Computed values

r2SCAN gives CrAu8Zn2 intermetallic in C2/m an occupation n_3d per Cr atom of 5.0, a Cr 3d-band center vs. EF (occupied states) of -1.47 eV, an occupation n_5d per Au atom of 9.8, an Au 5d-band center vs. EF (occupied states) of -4.68 eV, an occupation n_3d per Zn atom of 10 and a Zn 3d-band center vs. EF (occupied states) of -7.78 eV.

r2SCAN+rVV10 gives C14H12N2O10Pd in P-1 an occupation n_2p per C atom of 2.4, a C 2p-band center vs. VBM (occupied states) of -5.39 eV, an occupation n_2p per O atom of 4.7 and an O 2p-band center vs. VBM (occupied states) of -3.77 eV.

r2SCAN gives Cs2Sr(N3)4 in Cmcm an occupation n_5p per Cs atom of 6.0, a Cs 5p-band center vs. VBM (occupied states) of -7.22 eV, an occupation n_2p per N atom of 3.3 and a N 2p-band center vs. VBM (occupied states) of -4.11 eV.

r2SCAN predicts that Ni14CuSn in Amm2 has an occupation n_3d per Ni atom of 8.8, a Ni 3d-band center vs. EF (occupied states) of -2.19 eV, an occupation n_3d per Cu atom of 9.7, a Cu 3d-band center vs. EF (occupied states) of -3.35 eV, an occupation n_5s per Sn atom of 1.4 and a Sn 5s-band center vs. EF (occupied states) of -9.18 eV.

r2SCAN gives CaMg3In4 in P4/mmm an occupation n_5s per In atom of 1.5, an In 5s-band center vs. EF (occupied states) of -5.34 eV, an occupation n_5p per In atom of 2.7 and an In 5p-band center vs. EF (occupied states) of -2.64 eV.

r2SCAN predicts that In2(TeO3)3 in Pnma has an occupation n_5s per In atom of 0.6, an In 5s-band center vs. VBM (occupied states) of -5.55 eV, an occupation n_5p per In atom of 0.7, an In 5p-band center vs. VBM (occupied states) of -3.98 eV, an occupation n_5s per Te atom of 1.4 and a Te 5s-band center vs. VBM (occupied states) of -8.25 eV.

r2SCAN predicts that Sr5In2As in I4/mcm has an occupation n_5s per In atom of 1.5, an In 5s-band center vs. EF (occupied states) of -5.15 eV, an occupation n_5p per In atom of 3.2, an In 5p-band center vs. EF (occupied states) of -0.98 eV, an occupation n_4s per As atom of 1.9 and an As 4s-band center vs. EF (occupied states) of -10.00 eV.

r2SCAN gives LaMgCu2 intermetallic in P63/mmc an occupation n_5d per La atom of 2.7, a La 5d-band center vs. EF (occupied states) of -1.92 eV, an occupation n_4f per La atom of 0.2, a La 4f-band center vs. EF (occupied states) of -1.74 eV, an occupation n_3d per Cu atom of 9.7 and a Cu 3d-band center vs. EF (occupied states) of -3.13 eV.